Computed values

## (1 0 1) NiCu₄ surface (I4/mmm, no. 139), 9.9 Å thick layer
HISS results
theoretical band gap: 0.00 eV
experimental value: bulk Cu0.8Ni0.2 (alloy): band gap 0 eV (metallic, no gap)

## Mg₆Ir₂Rh, (0001) film, ≈8-Å-thick layer, indices in the ordered crystal's lattice basis
BLYP results
theoretical band gap: 0.00 eV

## La₆Ag₅Al, (010) film, ~8 Å thick ({110} of the parent cubic lattice), outermost Ag replaced by Mg
PBEsol+D3(BJ) results
theoretical band gap: 0.00 eV

## H₄NCl (P4̄3m, no. 215)
r2SCAN results
theoretical band gap: 5.79 eV

## Cs₂TaBr₆ (P3̄m1, no. 164)
r2SCAN results
theoretical band gap: 0.00 eV

## Zr2N2Te (P63/mmc), (11-20) surface, 5.5 Å film
LDA results
theoretical band gap: 0.66 eV

## LaScNi₂Si₂ (P3̄m1, no. 164)
HSE06 results
theoretical band gap: 0.00 eV

## Ti2PtNiAl2 (P-6m2)
HSE06 results
theoretical band gap: 0.00 eV